Computed values

| Crystal | Space group | Case | Functional | Remark | Result |
|---|---|---|---|---|---|
| NiHfF6 | Fm-3m | - | PET-OMat-S (machine-learned potential) | - | lowest optical phonon at the zone centre (negative if imaginary) 18.65 cm⁻¹ |
| Sn2CuPd | Pnnm | - | MACE-MPA-0 (machine-learned potential) | - | lowest optical phonon at the zone centre (negative if imaginary) 42.65 cm⁻¹ |
| alpha-quartz SiO2 | - | -3% (0001) biaxial strain | revPBE | - | lowest optical phonon at the zone centre (negative if imaginary) 119.0 cm⁻¹ |
| zinc-blende HgSe | F-43m | +1.2% biaxial strain in the (001) plane | DFT (PBEsol) | - | lowest optical phonon at the zone centre (negative if imaginary) 120.5 cm⁻¹ |
| β-PbO2 | P42/mnm | - | DFT (PBE) | - | lowest optical phonon at the zone centre (negative if imaginary) 42.76 cm⁻¹ |
| InGa2PBi2 | P3m1 | - | PET-OMat-S (machine-learned potential) | - | lowest optical phonon at the zone centre (negative if imaginary) 24.96 cm⁻¹ |
| Sr2MgReSe6 | Fm-3m | - | MACE-MPA-0 (machine-learned potential) | - | lowest optical phonon at the zone centre (negative if imaginary) -71.22 cm⁻¹ |
| AlGaSb2 | P-4m2 | -3% (001) biaxial strain | RPBE | - | lowest optical phonon at the zone centre (negative if imaginary) 57.85 cm⁻¹ |
| Cd2SeTe | Pmn21 | - | PBEsol+D3 | - | lowest optical phonon at the zone centre (negative if imaginary) 24.00 cm⁻¹ |
| PtAu | P-6m2 | +2.25% biaxial strain in the (0001) plane, other dimensions held | EAM (force field) | - | lowest optical phonon at the zone centre (negative if imaginary) 60.61 cm⁻¹ |
| PtSrSb | P-6m2 | using the BaPtSb cell parameters | DFT (PBEsol) | - | lowest optical phonon at the zone centre (negative if imaginary) 51.40 cm⁻¹ |
| Ti2LaKO6 | Amm2 | - | DFT (PBE) | - | lowest optical phonon at the zone centre (negative if imaginary) 59.29 cm⁻¹; mean electronic relative permittivity 6.098; long-wavelength refractive index (mean over directions) 2.470 |
| GaAuPtLi | F-43m | - | DFT (PBEsol) | - | lowest optical phonon at the zone centre (negative if imaginary) 120.8 cm⁻¹ |
| As3InO4Se2 | Amm2 | - | MACE-MPA-0 (machine-learned potential) | - | lowest optical phonon at the zone centre (negative if imaginary) -132.5 cm⁻¹ |
| NbTa2Hf2C5 | R-3m | - | SevenNet-l3i5 (machine-learned potential) | - | lowest optical phonon at the zone centre (negative if imaginary) 73.00 cm⁻¹ |
| AlLiCs2I6 | P4/mmm | - | PET-OMAD-S (machine-learned potential) | - | lowest optical phonon at the zone centre (negative if imaginary) -158.4 cm⁻¹ |
| ZnHgCd3Te5 | Cm | - | r2SCAN meta-GGA | - | lowest optical phonon at the zone centre (negative if imaginary) 22.10 cm⁻¹ |
| GeSSe | I212121 | - | DFT-LDA | doubtful: it relaxed to a cell whose proportions differ from the given one's by over 8% | lowest optical phonon at the zone centre (negative if imaginary) 48.09 cm⁻¹ |
| MgZnPt6O8 | Pm-3 | - | MACE-MPA-0 (machine-learned potential) | - | lowest optical phonon at the zone centre (negative if imaginary) 39.74 cm⁻¹ |
| PtMoSi | F-43m | - | PET-OMat-S (machine-learned potential) | - | lowest optical phonon at the zone centre (negative if imaginary) 188.7 cm⁻¹ |
| NiAs-type MoN | P63/mmc | +1% uniaxial strain along [0001] | DFT (PBEsol) | - | lowest optical phonon at the zone centre (negative if imaginary) 117.2 cm⁻¹ |
| NbZr2TiSi4 | Pmm2 | - | PET-OMat-S (machine-learned potential) | - | lowest optical phonon at the zone centre (negative if imaginary) 30.77 cm⁻¹ |
| AlCuTi | P3m1 | - | DFT (PBE) | - | lowest optical phonon at the zone centre (negative if imaginary) 82.68 cm⁻¹ |
| ZrHfN2 | P4/mmm | +1.6% equibiaxial strain in (001), other strain components zero | DFT (PBEsol) | - | lowest optical phonon at the zone centre (negative if imaginary) 170.9 cm⁻¹ |